| Crystal | System | Theory | Remark | Ga 1s XPS binding energy shift (initial-state approximation) referenced to the mean of all Ga sites in the defect-free film [eV] | Initial-state gallium 1s core-electron binding energy minus that of the same atom without the defect [eV] |
|---|---|---|---|---|---|
| amorphous InGaZnO4 | Ga atom (with a share of the trapped electrons; neighbours O at 1.87, 1.88 and 1.93 Å; nearest metal In at 2.66 Å; 2.78 Å from the defect) at interstitial H (charge -1; as a hydroxyl; nearest metals Zn at 2.4 Å, Zn at 2.4 Å, Zn at 2.5 Å, In at 2.7 Å and Ga at 2.8 Å) | r2SCAN meta-GGA | not checked against measurements; a learned potential made the glass; metals trap two of the electrons, and in HSE06 such forms are almost never as stable as charge +1; includes a lasting rearrangement of the glass; without the cell's charged background, about 0.2 eV higher per unit of positive charge; with the core hole its sign may differ | 0.29 | 0.49 |